Sr-La-Mg compound Sr3LaMg4 (P4/mmm, no. 123); DFT-r2SCAN; interband ε2 (0.5 eV): 84; interband ε2 (0.75 eV): 43; interband ε2 (1 eV): 20; interband ε2 (1.25 eV): 15; interband ε2 (1.5 eV): 15; interband ε2 (2 eV): 11
Co-Ni compound Co4Ni (Immm, no. 71); DFT-r2SCAN; interband ε2 (0.5 eV): 83; interband ε2 (0.75 eV): 50; interband ε2 (1 eV): 30; interband ε2 (1.25 eV): 24; interband ε2 (1.5 eV): 22; interband ε2 (2 eV): 19
Sr2IrO4 (I4/mmm); DFT-r2SCAN; interband ε2 (0.5 eV): 0.61; interband ε2 (0.75 eV): 0.21; interband ε2 (1 eV): 0.07; interband ε2 (1.25 eV): 0.02; interband ε2 (1.5 eV): 0.04; interband ε2 (2 eV): 0.16
Pd6Al2P (palladium aluminum phosphide) (P-62m, no. 189); DFT-r2SCAN; interband ε2 (3 eV): 10; interband ε2 (5 eV): 6.4
Y-Zn compound YZn4 (Cmcm, no. 63); DFT-r2SCAN; interband ε2 (0.5 eV): 97; interband ε2 (0.75 eV): 72; interband ε2 (1 eV): 42; interband ε2 (1.25 eV): 25; interband ε2 (1.5 eV): 16; interband ε2 (2 eV): 7.3
Ba4TiNb3O12 (barium titanium niobium oxide) (Im-3m, no. 229); r²SCAN+U; interband ε2 (0.5 eV): 1.1; interband ε2 (0.75 eV): 0.92; interband ε2 (1 eV): 0.62; interband ε2 (1.25 eV): 0.27; interband ε2 (1.5 eV): 0.16; interband ε2 (2 eV): 0.04
BaSrMg2 (P4/mmm); DFT-r2SCAN; interband ε2 (3 eV): 6.2; interband ε2 (5 eV): 2.0
CaY2S3 (Immm); DFT-r2SCAN; interband ε2 (3 eV): 0.77; interband ε2 (5 eV): 3.8
Ac2TlIn (Fm-3m); DFT-r2SCAN; interband ε2 (0.5 eV): 23; interband ε2 (0.75 eV): 37; interband ε2 (1 eV): 52; interband ε2 (1.25 eV): 44; interband ε2 (1.5 eV): 40; interband ε2 (2 eV): 20
Y3Te2S (C2/m); r²SCAN+rVV10; interband ε2 (3 eV): 3.5; interband ε2 (5 eV): 7.2
Nb-Ni-Ir compound NbNi2Ir (P4/mmm, no. 123); DFT-r2SCAN; interband ε2 (3 eV): 33; interband ε2 (5 eV): 8.1
Sr2Ni3RhSb4 (strontium nickel rhodium antimonide) (P-4m2, no. 115); DFT-r2SCAN; interband ε2 (3 eV): 7.4; interband ε2 (5 eV): 7.3
Sn2SbSe (P4mm, no. 99); r²SCAN+rVV10; interband ε2 (0.5 eV): 19; interband ε2 (0.75 eV): 17; interband ε2 (1 eV): 25; interband ε2 (1.25 eV): 37; interband ε2 (1.5 eV): 50; interband ε2 (2 eV): 30
PrPd3S4 (Pm-3n); DFT-r2SCAN; interband ε2 (3 eV): 9.1; interband ε2 (5 eV): 8.5
La4BiAsSe2 (P2/m, no. 10); r²SCAN+rVV10; interband ε2 (3 eV): 7.2; interband ε2 (5 eV): 7.8
Y2PtGe3 (yttrium platinum germanide) (Fmmm, no. 69); DFT-r2SCAN; interband ε2 (0.5 eV): 22; interband ε2 (0.75 eV): 17; interband ε2 (1 eV): 18; interband ε2 (1.25 eV): 14; interband ε2 (1.5 eV): 20; interband ε2 (2 eV): 25
La-Pd-Zn compound La3Pd2Zn9 (Immm, no. 71); DFT-r2SCAN; interband ε2 (3 eV): 9.3; interband ε2 (5 eV): 7.5
La2PdAu3 (Pmm2); DFT-r2SCAN; interband ε2 (0.5 eV): 42; interband ε2 (0.75 eV): 34; interband ε2 (1 eV): 27; interband ε2 (1.25 eV): 21; interband ε2 (1.5 eV): 17; interband ε2 (2 eV): 7.6
La2PBr2 (P-3m1, no. 164); r²SCAN+rVV10; interband ε2 (0.5 eV): 0.03; interband ε2 (0.75 eV): 0.48; interband ε2 (1 eV): 0.55; interband ε2 (1.25 eV): 0.36; interband ε2 (1.5 eV): 0.90; interband ε2 (2 eV): 3.1
AgMg3S4 (Pm-3m); DFT-r2SCAN; interband ε2 (0.5 eV): 8.6; interband ε2 (0.75 eV): 10; interband ε2 (1 eV): 2.8; interband ε2 (1.25 eV): 0.98; interband ε2 (1.5 eV): 1.1; interband ε2 (2 eV): 1.5
Ta2AuZn (P4mm); DFT-r2SCAN; interband ε2 (3 eV): 14; interband ε2 (5 eV): 13
ScRh5Al4 (P4/mmm); DFT-r2SCAN; interband ε2 (3 eV): 11; interband ε2 (5 eV): 8.0
Mg-Ir-Zn compound Mg6IrZn5 (P2/m, no. 10); DFT-r2SCAN; interband ε2 (0.5 eV): 139; interband ε2 (0.75 eV): 87; interband ε2 (1 eV): 60; interband ε2 (1.25 eV): 48; interband ε2 (1.5 eV): 37; interband ε2 (2 eV): 21
Ca-Ni-Ru compound CaNiRu (Imma, no. 74); DFT-r2SCAN; interband ε2 (0.5 eV): 48; interband ε2 (0.75 eV): 29; interband ε2 (1 eV): 36; interband ε2 (1.25 eV): 38; interband ε2 (1.5 eV): 33; interband ε2 (2 eV): 21